First-principles data

| compound | case | method | remark | result |
|---|---|---|---|---|
| gas-phase reaction CH3C(CH3)C(CH3)CH3 → CH3C(CH2)C(CH3)CH3 + H | - | rev-vdW-DF2//PBE0-D3(BJ) | not checked against measurements | reaction enthalpy at 298 K 348.7 kJ mol⁻¹ |
| gas-phase reaction WOBr3 → WOBr2 + Br | - | r2SCAN-D4//PBE0-D3(BJ) | not checked against measurements; a ground state's spin is unsure | reaction enthalpy at 298 K 317.8 kJ mol⁻¹ |
| gas-phase reaction MoH2Cp2 + cyclo[OSiH2OSiH2OSiH2] → MoH(OSiH2OSiH2OSiH3)Cp2 | second reactant: a molecular model of a siloxane ring of three Si; surface modeled: silica | PW6B95-D3(BJ)//ωB97X-D3(BJ) | not checked against measurements | enthalpy of reaction at 298 K 71.2 kJ mol⁻¹ |
| the gas-phase reaction BCl2(OtBu) → BCl2(OH) + Me2C=CH2 | - | CCSD(T)//PBE0-D3(BJ) | not checked against measurements | reaction enthalpy at 298 K 59.1 kJ mol⁻¹ |
| gas-phase reaction SeHPh → Se + C6H6 | - | ωB97M(2)//PBE0-D3(BJ) | not checked against measurements | reaction enthalpy at 298 K 158.7 kJ mol⁻¹ |
| gas-phase reaction PtF2 → PtF + F | - | CCSD(T)//PBE0-D3(BJ) | not checked against measurements; spin-orbit coupling is treated only roughly | reaction enthalpy at 298 K 432.8 kJ mol⁻¹ |
| MoO₂I₂ + Al(CH₃)₂Cl → MoO₂ClI + Al(CH₃)₂I (gas-phase ligand exchange) | - | PW6B95-D3(BJ)//ωB97X-D3(BJ) | not checked against measurements | enthalpy of reaction at 298 K 16.4 kJ mol⁻¹ |
| abstraction reaction WF₆ + H → WF₅ + HF in the gas phase | - | ωB97M-V//ωB97X-D3(BJ) | this method missed its lab check on transition metals' reaction enthalpies; strong spin-orbit coupling is left out | enthalpy of reaction at 298 K -72.5 kJ mol⁻¹; Gibbs free energy of the products relative to the reactants at 100 °C and 1 bar -102.5 kJ mol⁻¹; Gibbs free energy of the products relative to the reactants at 200 °C and 1 bar -109.8 kJ mol⁻¹; Gibbs free energy of the products relative to the reactants at 300 °C and 1 bar -116.7 kJ mol⁻¹; Gibbs free energy of the products relative to the reactants at 400 °C and 1 bar -123.4 kJ mol⁻¹ |
| gas-phase reaction Rh(acac) + CH₄ → RhH(acac)(CH₃) | acac: acetylacetonate | PW6B95-D3(BJ)//ωB97X-D3(BJ) | the same calculation in ωB97M-V missed its lab check on transition metals' reaction enthalpies; a ground state's spin is unsure | enthalpy of reaction at 298 K -25.6 kJ mol⁻¹ |
| the gas-phase ligand exchange IrF6 + Al(CH3)2Cl → IrClF5 + Al(CH3)2F | - | CCSD(T)//ωB97X-D3(BJ) | not checked against measurements; strong spin-orbit coupling is left out | enthalpy of reaction at 298 K -65.1 kJ mol⁻¹ |
| gas-phase reaction MoH2Cp2 + Si(OH)2(OSiH3)2 → MoH(OSi(OH)(OSiH3)2)Cp2 + H2 | second reactant: a molecular model of a geminal silanol; surface modeled: silica | ωB97M-V//ωB97X-D3(BJ) | not checked against measurements | enthalpy of reaction at 298 K -13.3 kJ mol⁻¹; Gibbs free energy of the products relative to the reactants at 100 °C and 1 bar 19.9 kJ mol⁻¹; Gibbs free energy of the products relative to the reactants at 200 °C and 1 bar 28.9 kJ mol⁻¹; Gibbs free energy of the products relative to the reactants at 300 °C and 1 bar 37.6 kJ mol⁻¹; Gibbs free energy of the products relative to the reactants at 400 °C and 1 bar 46.2 kJ mol⁻¹ |
| gas-phase reaction Rh(cod)Cp → Rh(cyclo[CH2CH2CHCHCH2CHCHCH]) + CpH | cod: 1,5-cyclooctadiene | RPBE//PBE0-D3(BJ) | not checked against measurements; a ground state's spin is unsure | reaction enthalpy at 298 K 283.4 kJ mol⁻¹ |